Computed values

Calculations on monoclinic ZrO2 (P21/c) alloyed with Ba and W at 3.12% and 3.12% of the metal sites, respectively (stress-free, one quasi-random Zr30BaWO64 cell) with r2SCAN+rVV10 yield a mean Born effective charge of Ba of 2.90 e, a mean Born effective charge of Zr of 5.33 e, a mean Born effective charge of W of 6.87 e and a mean Born effective charge of O of -2.65 e.